First-principles data

HSE06 on r2SCAN geometries gives a Ga atom (bonded to 4 O; 2.46 Å from the defect) at an O vacancy (charge 0; the missing O was bonded to 1 In and 2 Ga; nearest metals In at 1.6 Å, Ga at 1.6 Å, Ga at 2.5 Å, Ga at 3.3 Å and Ga at 3.6 Å) in low-density a-InGaZnO4 (ρ = 4.75 g/cm³) (remark: such values missed their lab check; a learned potential made the glass; includes a lasting rearrangement of the glass) a ⁷¹Ga quadrupole coupling C_Q (eQV_zz/h) of 30.7 MHz.